Computed values

Al2Co [I41/amd] by r²SCAN => ρ_calc 4.578 g/cm3, mean distance to the closest neighbouring atom 2.443 Å, lattice parameter a 2.735 Å, lattice parameter c 21.89 Å, avg. NN distance at the Co site (12 neighbors) 2.540 Å
cadmium magnesium telluride (Cd5Mg2Te7) [R3m], -2.4% uniaxial strain along [0001] by PET-OMat-S (machine-learned potential) => strain energy 2.890 meV per atom, stress along the uniaxial loading direction (positive for tension) -1.088 GPa
LaAuSTe [R-3m] by HSE06+D3(BJ) (remark: doubtful: it includes the strain energy of another functional's geometry) => ΔEf -1.41 eV/atom
Ti4SnC2Se [P-6m2], at 20 GPa by GGA-PBEsol => atomic volume 12.5 Å³/atom
Rh3NiCu2 [P4mm] by DFT-LDA (remark: doubtful: it includes the strain energy of another functional's geometry) => ΔEf 0.08 eV/atom
intermetallic TaRuCoGa [P4/nmm] by HSE => electronic density of states near the Fermi level (within about 0.4 eV) 0.213 states/eV per atom
cobalt nickel aluminum silicide (CoNiAlSi2) [P2/c] by GGA-PBEsol => electronic density of states near the Fermi level (within about 0.4 eV) 0.228 states/eV per atom
In7N3P3As [Imm2] by PET-OMAD-S (machine-learned potential) => lowest ω_opt(Γ) (< 0 if imaginary) 36.69 1/cm
EuAgTeF [P4/nmm] by GGA-PBEsol => ΔEf -1.89 eV/atom
Cs2AuI3Br2 [P-1] by HSE => calculated min. direct gap 0.654 eV
MnOs6Al5 [Cmmm], on the lattice of MnFe6Al5 by r2SCAN-L => calculated electronic band gap 0.00 eV
Sn5S2Se2Te [R3m], +1.6% biaxial strain in the (10-10) plane by MACE-MPA-0 (machine-learned potential) => atomic volume 28.0 Å³/atom
calcium hafnium platinum oxide (Ca4HfPtO8) [P2/m], -1.5% biaxial strain in the (010) plane by GGA-PBEsol => atomic volume 12.4 Å³/atom
platinum copper antimonide (Pt6CuSb) [P4/mmm], P4/mmm order with 67% unlike pairs by MACE-MPA-0 (machine-learned potential) => atomic volume 15.8 Å³/atom
barium osmium oxide (Ba2Os3O8) [C2/m] by r²SCAN => ΔEf -1.62 eV/atom
intermetallic Rh4AgCu [Amm2], on the lattice of Co4AgCu by GGA-PBEsol => Debye temperature (elastic) 450.0 K